Calculated properties

crystal; symmetry; experiment; functional; result
Bi4O7; P21; -; r2SCAN+rVV10; "crystal density 9.42 g/cm³; decomposition energy (negative if stable) 22 meV/atom; atomization energy per atom 3.98 eV/atom"
La2Os2I; P63/mmc; -; r2SCAN+rVV10; "crystal density 9.09 g/cm³; decomposition energy (negative if stable) -40 meV/atom; atomization energy per atom 6.08 eV/atom; D(E_F) 1.19 per eV per atom"
Co2NiBe3; Cmcm; -; r²SCAN; "crystal density 6.62 g/cm³; atomization energy per atom 4.55 eV/atom; D(E_F) 0.406 per eV per atom"
zinc-blende aluminum arsenide; -; density 3.731 g/cm³ (cubic, single crystal); r²SCAN; "crystal density 3.70 g/cm³; decomposition energy (negative if stable) -631 meV/atom"